Computed values

Within r2SCAN+rVV10, a polar o-phase (Pca21) ZrO2 (101) film with 8 layers of metal ions and vacuum on both sides (polar c axis, 2 N substituting 3 O, 1 times on each face per 37 Å² cell, positive and negative faces as set by the polarization at the cut) (remark: not checked against measurements; the film left that phase as it relaxed, and what it became depends on the search) is found to have a half the slab's total excess 2D stress along the 5.06 Å lattice vector (tensile positive) of -3.61 N/m, an excess in-plane normal force per unit width per face perpendicular to the 5.06 Å cell edge (positive in tension) of 6.85 N/m and a magnitude of the excess shear stress per face along the 5.06 Å cell edge of 0.01 N/m.